DFT results

At the PBEsol level, the (110) surface of Fe4Pt (I4/m) (13.8 Å film) shows a density of states within about 0.2 eV of the Fermi level of 0.891 states/eV per atom, a spin polarisation near the Fermi level of -45.81 % and a largest spin moment on one atom of 2.970 μB.
According to LDA, Al7Cu2Ni3PtCo (Amm2) has a computed band gap of 0.00 eV.
At the LDA level, Cd_Ga (site 1 of 3) in Ga4InAu3Ca2 (P-4m2) (x_Cd = 25%) shows a density of states within about 0.4 eV of the Fermi level of 0.415 states/eV per atom.
At the r²SCAN+rVV10 level, a (100)-oriented Al2Ni2Sc surface (P4/nmm) (5.7 Å thick layer) shows a work function of 4.30 eV.
According to BEEF-vdW, neutral Au_Nb in AuNbTi (P4/nmm) (24-atom supercell) has a density of states within about 0.4 eV of the Fermi level of 0.835 states/eV per atom.
At the HSE06 level, a (11-20)-oriented film of Zr4GeC2As (approximately 8 Å thick, with Ti on the outermost Zr sites) (remark: doubtful) shows a work function of 3.93 eV.
According to PBEsol, a (11-20)-oriented film of SnAuAs (ca. 8 Å thick, in the ordered crystal's own setting, outermost Au sites occupied by Li) has a work function of 3.76 eV.
At the HSE06 level, Fe2UB6 (Immm) shows a density of states within about 0.4 eV of the Fermi level of 0.246 states/eV per atom, a spin polarisation near the Fermi level of -15.65 % and a largest spin moment on one atom of 1.556 μB.